Ba$_{3}$Ge$_{2}$Si$_{2}$ [Immm], at 3 GPa by PET-OMat-S (machine-learned potential) -> atomic volume 28 Å³ per atom